compound & space group & theory & Voigt–Reuss–Hill shear modulus [GPa] & isotropic Young's modulus in the Voigt–Reuss–Hill (VRH) scheme [GPa] & highest Γ-point phonon frequency of the simulation cell [cm-1] & energy of mixing ΔE_mix (reference states: Mg2Cu3Ga and Cd2Cu3Ga, both in space group P63/mmc) [meV per atom] & Hill-averaged Poisson ratio & longitudinal wave velocity of the polycrystalline aggregate [km s⁻¹] \\
\hline
trigonal Cd1 Cu6 Ga2 Mg3 & P3m1, #156 & SevenNet-l3i5 (machine-learned potential) & 26.30 & 72.17 & 274.5 & -5.648 & 0.372 & 4.460 \\